First-principles data

At the r2SCAN with HSE06 band edges level, substitutional cobalt on the carbon site in beta-silicon carbide (remark: such peaks were too low in GaN; this method missed its lab check on levels) shows an emission peak energy for radiative electron capture in charge state +2 of 1.29 eV.
According to r2SCAN with HSE06 band edges, Mo on Ti's site in tetragonal PbTiO3 [P4mm] (remark: such peaks were too low in GaN) has an E_em (radiative h⁺ capture, initial charge +1) of 0.92 eV.
According to r2SCAN+rVV10 with HSE06 band edges, substitutional strontium on the tungsten site in tungstenite (tungsten disulphide) [#194] (remark: not converged with the cell's size; a lower state may be missing; such peaks were too low in GaN) has an E_em (radiative h⁺ capture, initial charge -2) of 0.79 eV.
According to r2SCAN with HSE06 band edges, carbon at an interstitial site in tetragonal hafnium dioxide (remark: a lower state may be missing; such peaks were too low in GaN) has an E_em (radiative h⁺ capture, initial charge 0) of 2.33 eV.